## As<sub>4</sub>TeSe<sub>5</sub>, 2D sheet
PBE+D3(BJ) results
theoretical energy band gap: 1.40 eV

## rhombohedral InGa<sub>2</sub>Al<sub>2</sub>Sb<sub>5</sub> (11-20) [R3m, #160], 6.7 Å thick
r²SCAN results
electron affinity (EA): 4.61 eV

## chalcopyrite BeSiN<sub>2</sub> [I-42d, #122]
HSE06 results
theoretical E<sub>g</sub>^dir: 4.836 eV

## tetragonal BiOI, 2D sheet, 1L
HSEsol results
theoretical energy band gap: 2.23 eV
observed: bulk BiOI (P4/nmm): band gap 1.86 eV

## wurtzite SiGe (11-20), H-passivated thin film, t = 9.9 Å
PBE results
nucleus-to-nucleus film thickness excluding hydrogen atoms: 7.819 Å
shortest distance between non-H atoms: 2.402 Å

## trigonal HfSSe [P-3m1, #164], 2D sheet, 1L
PBE+D3(BJ) results
E<sub>vac</sub> − E<sub>VBM</sub>: 5.71 eV

## monoclinic ScIn<sub>2</sub>Cu<sub>3</sub>O<sub>6</sub> (010) [C2/m, #12], 14.8 Å thick
r²SCAN results
surface energy σ: 1.07 J/m^2

## trigonal ZrWSe<sub>2</sub>Te<sub>2</sub> [P3m1, #156], Ga replacing Zr, site fraction 1/4
PBE results
remark: doubtful: it includes the strain energy of another functional's geometry
ΔE<sub>sub</sub>: 1.86 eV

## Bi<sub>2</sub>Te<sub>3</sub>, Zn replacing Bi in a sheet, 25% Zn doping
r²SCAN results
geometric thickness (center to center of the outermost atoms): 7.674 Å
average bond length at the dopant site (6 nearest neighbors): 3.307 Å
per-atom area change ΔA/A<sub>0</sub>: -4.421 %

## monoclinic Al<sub>3</sub>PAs<sub>2</sub> [Cm, #8], Cd replacing Al (site 2 of 6), site fraction 1/18
LDA results
remark: doubtful: it includes the strain energy of another functional's geometry
ΔE<sub>sub</sub>: 1.85 eV

## rhombohedral Si<sub>2</sub>CGe [R3m, #160], neutral Si on the Ge site, calculated in a cell of 28 atoms
GFN1-xTB (tight binding) results
mean density of states in a window of roughly ±0.4 eV centred on E<sub>F</sub>: 0.163 states/eV per atom

## perovskite caesium cadmium fluoride, neutral vacancy on the Cd sublattice (V_Cd), 40-atom cell, chemical potentials of the pure elements
PBE results
defect formation energy: 6.61 eV

## α-SnS [Pnma], (010) surface, 6.0 Å film
PET-OMAD-S (machine-learned potential) results
surface energy σ: 0.54 J/m^2

## cubic Si<sub>5</sub>C<sub>3</sub> [P-43m, #215], neutral C on the Si site (next to 4 Si), 32-atom cell, Si-rich growth conditions
PET-OMat-S (machine-learned potential) results
defect formation energy: -2.85 eV

## orthorhombic Al<sub>2</sub>SiO<sub>5</sub> [Cmcm, #63], neutral Al vacancy defect, calculated in a cell of 48 atoms
PBEsol results
net spin magnetization integrated over the cell: 2.999 μ_B
maximum local spin moment: 0.506 μ_B

## 1T-TiSSe, 2D sheet, 1L
LDA results
mean density of states in a window of roughly ±0.2 eV centred on E<sub>F</sub>: 0.283 states/eV per atom